Compound, Case, Method, Remark, Result
gaseous SeMe(NEt2), name: (diethylamido)(methyl)selenium, B2GP-PLYP-D3(BJ)//ωB97X-D3(BJ), not checked against measurements, vertical ionization energy 8.14 eV; adiabatic electron affinity (the anion is in loosely held pieces) 0.09 eV; anion vertical detachment energy (the anion is in loosely held pieces) 2.15 eV
"SiCl4* → SiCl3* + Cl* on O-precovered, Si-terminated tetragonal WSi2(112) (2.4 O/nm²)", 1.24 nm² cell, RPBE//rev-vdW-DF2, "the layer has a lower arrangement that the search missed; counts from the reactant's rearranged layer; the top may be too high, as its layer is in a higher form than the reactant's; the clean surface's value is doubtful; it binds differently on the clean surface", "energy of the transition state less that on the clean surface, both relative to the gas 0.38 eV"